Simulation summary

MgCd2HgS4 in Pm, +2.4% uniaxial strain along [001] | r2SCAN | atomic volume: 25.0 Å³ per atom